Computed values

1. BN (F-43m, #216), complex formed by a vacant boron site and a carbon substitutional on nitrogen, charge -1, spin 1/2, about Cs symmetry, nucleus: B with 4 N at 1.50 to 1.58 Å, 1.5 Å from the atom with the most spin, mean of 2 alike: HSE06 ¹¹B quadrupolar coupling constant CQ -0.64 MHz, η_EFG 0.27, Voronoi spin population of the atom -0.006 electrons, s contribution to the site's PAW-sphere spin magnetisation -0.003 electrons, p-projected spin magnetization within the atom's PAW sphere -0.009 electrons